Calculated properties

Within r²SCAN+rVV10, (OF₂)(SF₆) (P-1, #2) is found to have a rigidity modulus of 5 GPa and a tensile modulus of 12 GPa.